Computed values

Formula & Symmetry & Theory & Result \\
\hline
LuRuH$_4$ & Ama2 & r2SCAN & Im ε$_{inter}$ at ħω = 0.5 eV 0.78; Im ε$_{inter}$ at ħω = 0.75 eV 1.7; Im ε$_{inter}$ at ħω = 1 eV 3.0; Im ε$_{inter}$ at ħω = 1.25 eV 2.8; Im ε$_{inter}$ at ħω = 1.5 eV 2.2; Im ε$_{inter}$ at ħω = 2 eV 4.8 \\
Ni$_2$RhZn$_6$ & P$\bar{3}$m1 & r2SCAN & Im ε$_{inter}$ at ħω = 3 eV 10; Im ε$_{inter}$ at ħω = 5 eV 8.7 \\